Computed values

DFT-r2SCAN run on SiO2 on pseudomorphic Si0.75Ge0.25(110) with the in-plane lattice constant of Si, Si dangling bond (backed by three Si, a centre of the Pb family) near the interface, 0.7 Å into the Si0.75Ge0.25 from interface 2, total charge 0, reaction: Si• + H2O → Si-OH + H (remark: one path at one site in one model; the bonds that change differ from those named; the released atom ends up bonded, not free; the products have a lower arrangement; not checked against measurements) finished: energy of the reaction-path end point relative to the neutral dangling bond and H2O at infinite separation = 0.41 eV
HISS run on Si dangling bond with mixed Ge/O/Si backbonding near the interface of a HfO2/SiO2 stack on Si0.75Ge0.25(001) pseudomorphic to Si, 0.6 Å into the Si0.75Ge0.25 from interface 1, the upper (001) face of Si0.75Ge0.25 against SiO2, total charge 0, reaction: Si• + H2O → Si-OH + H (remark: one path at one site in one model; the released atom ends up bonded, not free; an end point may not be fully relaxed; the path dips below its end; the products have a lower arrangement; not checked against measurements) finished: energy of the reaction-path end point relative to the neutral dangling bond and H2O at infinite separation = -0.10 eV